Formula  Symmetry  System  Functional  Computed smallest direct gap [eV]
ordered Hg0.5Zn0.5S  P3m1  1 GPa  PBE0@PBE  1.939